DFT results

triclinic ZrMo6S8 in P-1 by r2SCAN → crystal density 5.52 g/cm³, E_hull (compound itself excluded from the hull) -20 meV atom⁻¹, E_coh 5.17 eV per atom